When La3Rh3Zn (Cmcm) is calculated with r²SCAN, the modulus of rigidity is 11.9 GPa, the tensile modulus is 34.0 GPa, the ν is 0.43, the mass density is 8.34 g cm⁻³, the B is 84.9 GPa and the universal anisotropic index is 3.6.

When SrCaCo(PO$_{4}$)$_{2}$ (No. 2) is calculated with HSE, the calculated minimum direct band gap is 4.80 eV.